Calculated properties

amorphous InGaZnO4 of low density (5.24 g/cm³), O atom (bonded to 2 Ga and 1 Zn at 1.81 to 1.99 Å), defect-free, quenched sample 4 / HSE06 on r2SCAN geometries (remark: such values missed their lab check; a learned potential made the glass) / quadrupole coupling C_Q of ¹⁷O 5.13 MHz
amorphous In-Ga-Zn oxide (In:Ga:Zn = 2:1:2), O atom (bonded to 2 In and 2 Zn at 1.91 to 2.26 Å), defect-free, quenched sample 3 / r2SCAN with semicore states (remark: such values missed their lab check; a learned potential made the glass) / quadrupole coupling C_Q of ¹⁷O 2.35 MHz
amorphous mixed oxide of indium, gallium and zinc in the atomic proportions 5:1:6, O atom (bonded to 2 In and 1 Ga; 3.99 Å from the defect) at an O vacancy (charge +2; the missing O was bonded to 4 In; nearest metals In at 1.7 Å, In at 2.1 Å, In at 2.3 Å, In at 2.5 Å and Zn at 3.2 Å) / r2SCAN meta-GGA (remark: such values missed their lab check; a learned potential made the glass; includes a lasting rearrangement of the glass) / quadrupole coupling C_Q of ¹⁷O 3.75 MHz / field-gradient asymmetry η 0.30
amorphous mixed oxide of indium, gallium and zinc in the atomic proportions 1:1:2, O atom (bonded to 3 Ga; 3.13 Å from the defect) at interstitial H (charge -1; as H on metal; nearest metals Zn at 1.7 Å, In at 1.9 Å, Zn at 2.3 Å, Zn at 2.9 Å and Ga at 3.1 Å) / HSE06 on r2SCAN geometries (remark: such values missed their lab check; a learned potential made the glass; usually not the lowest form at this charge; includes a lasting rearrangement of the glass) / quadrupole coupling C_Q of ¹⁷O 5.71 MHz
amorphous In-Ga mixed oxide with a molar In-to-Ga ratio of 1:1, O atom (neighbours Ga at 1.93 Å (which has 4 O), In at 2.08 Å (5 O), In at 2.22 Å (6 O), In at 2.32 Å (6 O); 2.05 Å from the defect) at an O vacancy (charge +2; the missing O was bonded to 4 In; nearest metals In at 2.1 Å, In at 2.2 Å, In at 2.5 Å, In at 2.7 Å and Ga at 3.7 Å) / r2SCAN meta-GGA (remark: such values missed their lab check; a learned potential made the glass; the sign means little, as η is near 1) / quadrupole coupling C_Q of ¹⁷O 2.95 MHz / field-gradient asymmetry η 0.91
amorphous mixed oxide of indium, gallium and zinc in the atomic proportions 4:1:1, O atom (bonded to 4 In; to 3 In without the defect; 2.40 Å from the defect) at an O vacancy holding one H (charge -1; as H on metal; the missing O was bonded to 4 In; nearest metals In at 1.8 Å, In at 2.0 Å, In at 2.6 Å, In at 2.8 Å and In at 3.4 Å) / HSE06 on r2SCAN geometries (remark: such values missed their lab check; a learned potential made the glass; it may ionize in a larger cell; metals trap two of the electrons, and in HSE06 such forms are almost never as stable as charge +1) / quadrupole coupling C_Q of ¹⁷O 2.57 MHz
amorphous mixed oxide of indium, gallium and zinc in the atomic proportions 2:2:1, O atom (bonded to 3 In and 1 Zn at 2.00 to 2.37 Å), defect-free quenched configuration #7 / r2SCAN with semicore states (remark: such values missed their lab check; a learned potential made the glass) / quadrupole coupling C_Q of ¹⁷O -1.49 MHz
amorphous In-Ga-Zn oxide (In:Ga:Zn = 2:1:1), O atom (bonded to 2 In and 2 Zn at 1.96 to 2.18 Å), defect-free, quenched sample 4 / HSE06 on r2SCAN geometries (remark: such values missed their lab check; a learned potential made the glass) / quadrupole coupling C_Q of ¹⁷O 1.82 MHz
amorphous In-Zn oxide (In:Zn = 1:1), O atom (bonded to 3 In and 1 Zn; 2.82 Å from the defect) at an O vacancy holding one H (charge +1; as H on metal; the missing O was bonded to 3 In and 1 Zn; nearest metals Zn at 1.9 Å, In at 2.2 Å, In at 2.6 Å, In at 2.7 Å and Zn at 2.7 Å) / r2SCAN meta-GGA (remark: such values missed their lab check; a learned potential made the glass; the sign means little, as η is near 1) / quadrupole coupling C_Q of ¹⁷O -3.39 MHz / field-gradient asymmetry η 0.92
amorphous-phase In2O3, O atom (bonded to 4 In at 2.10 to 2.29 Å), defect-free quenched configuration #1 / r2SCAN with semicore states (remark: such values missed their lab check; a learned potential made the glass) / quadrupole coupling C_Q of ¹⁷O 2.73 MHz
amorphous In-Zn mixed oxide with a molar In-to-Zn ratio of 1:3, O atom (bonded to 1 In and 3 Zn; 2.99 Å from the defect) at interstitial H (charge +1; as a hydroxyl; nearest metals Zn at 2.4 Å, Zn at 2.5 Å, Zn at 2.6 Å, In at 2.7 Å and Zn at 2.8 Å) / HSE06 on r2SCAN geometries (remark: such values missed their lab check; a learned potential made the glass; includes a lasting rearrangement of the glass) / quadrupole coupling C_Q of ¹⁷O -3.34 MHz
amorphous mixed oxide of indium, gallium and zinc in the atomic proportions 1:1:4, O atom (bonded to 1 Ga and 3 Zn; 2.73 Å from the defect) at interstitial H (charge -1; as H on metal; nearest metals Zn at 1.7 Å, In at 1.8 Å, Zn at 2.6 Å, Ga at 3.2 Å and Zn at 3.2 Å) / LAK on r2SCAN geometries (remark: such values missed their lab check; a learned potential made the glass; usually not the lowest form at this charge) / quadrupole coupling C_Q of ¹⁷O -2.66 MHz
amorphous In-Zn mixed oxide with a molar In-to-Zn ratio of 1:2, O atom (bonded to 1 In and 3 Zn; 2.93 Å from the defect) (the higher in coupling of 2 such) at an O vacancy holding one H (charge -1; as H on metal; the missing O was bonded to 1 In and 3 Zn; nearest metals In at 1.9 Å, Zn at 1.9 Å, Zn at 2.3 Å, Zn at 2.4 Å and Zn at 3.6 Å) / LAK on r2SCAN geometries (remark: such values missed their lab check; a learned potential made the glass; it may ionize in a larger cell; metals trap two of the electrons, and in HSE06 such forms are almost never as stable as charge +1) / quadrupole coupling C_Q of ¹⁷O 2.24 MHz